Computed values

Compound	Symmetry	System	Functional	Remark	Calculated electronic band gap [eV]
Sn3S4Se2	R3	-	HISS	-	2.31
W3Ag2	C2/m	-	GGA-PBEsol	-	0.00
Y2Cr2CSi2	C2/m	(100) surface, 8.5 Å film	HSE	-	0.00
BaVF6	R-3m	-	HSE	-	3.25
AgAl	-	thin film exposing the (100) face, about 9 Å thick ({110} on the underlying cubic axes), with Ga for the outermost Al	vdW-DF2	-	0.00
Mg2Zn3Al2	-	thin film exposing the (010) face, about 10 Å thick (on the ordered crystal's own axes), with Cd for the outermost Mg	HISS	-	0.00
Ir8Pt	I4/mmm	-	r²SCAN	-	0.00
Sr3GeN3	R-3	-	HSE	-	0.80
La10Ag8ZnCu	I4/mmm	-	HSE	-	0.00
CoNiSi4	Pmmn	(100) face, 3.8 Å film	r²SCAN	-	0.00
GdLa2O3	-	thin film exposing the (10-10) face, about 9 Å thick (on the ordered crystal's own axes), with Y for the outermost La	HSE	-	0.00
barite-type TlO4Cl	-	(010) face, 8.6 Å film	r²SCAN	-	5.12
Ag2Zn2AlGaTe6	P1	-	GGA-PBEsol	-	0.29
GaAl3InBP6	Cm	-	HSE	-	1.55
SrTiN2	-	(100) film, about 10 Å thick, with Hf for the outermost Ti	HSE	-	2.12
SrNiF4	Cmc2_1	-	r2SCAN+rVV10	not the ground state	2.79